{"compound": "PtSi3P2", "space_group": "P1", "method": "PET-OMat-S (machine-learned potential)", "formation energy from the elements [eV/atom]": -0.42}
{"compound": "CdNiTiTe4", "system": "isolated sheet, under an in-plane biaxial strain of +1.5%", "method": "WC", "mean density of states in a window of roughly ±0.2 eV centred on E_F [states/eV per atom]": 0.848, "largest single-site spin moment (m_max) [μ_B]": 0.003}
{"compound": "PtS2", "space_group": "P-3m1", "method": "DFT-LDA", "lowest q = 0 optical phonon frequency ν_opt (minus sign if imaginary) [cm⁻¹]": 294.9}
{"compound": "ScLuO3", "space_group": "P3m1", "system": "fixed AlLuO3 cell", "method": "WC", "calculated VBM–CBM gap [eV]": 3.82}